{"compound": "ordered Hf₁.₅Zr₀.₅NbN₃", "space_group": "No. 187", "method": "SCAN", "density of states N(E) averaged over approximately E_F ± 0.4 eV [states/eV per atom]": 0.330}
{"compound": "ordered TaW₁.₅Mo₀.₅", "space_group": "No. 38", "method": "r2SCAN+SOC", "density of states N(E) averaged over approximately E_F ± 0.4 eV [states/eV per atom]": 0.450, "enthalpy of mixing ΔH_mix from the Cmmm end members W₅Mo and Ta₅Mo [meV/atom]": -93.57}